Computed values

Task: estimate the r2SCAN meta-GGA result for a metal with a share of the trapped electrons at an O vacancy (charge 0) in amorphous InGaZnO4 of low density (4.75 g/cm³) (remark: such values missed their lab check; a learned potential made the glass; most sites include a lasting rearrangement of the glass).
Answer: site-averaged magnitude of the ⁶⁷Zn NMR quadrupolar coupling C_Q (7 such Zn sites) 32.5 MHz, minimum magnitude of the ⁶⁷Zn quadrupolar coupling constant C_Q over 7 sites where that atom is Zn 13.4 MHz, greatest magnitude of C_Q = e²qQ/h for ⁶⁷Zn among 7 sites where the species is Zn 46.5 MHz, ⁶⁷Zn C_Q magnitude std. dev. (1σ, 7 Zn sites) 15.5 MHz, size of the quadrupole coupling C_Q of ⁶⁷Zn (mean over the 4 sites where it's bonded to 2 O) 44.9 MHz and size of the quadrupole coupling C_Q of ⁶⁷Zn (mean over the 3 sites where it's bonded to 3 O) 16.1 MHz